Formula & Space group & Functional & Calculated widest gap near the Fermi level [eV] & Calculated gap between filled and empty levels [eV] \\
\hline
Cs4HF3 & Pm-3m & DD-PBE0 & 5.786 & 5.786 \\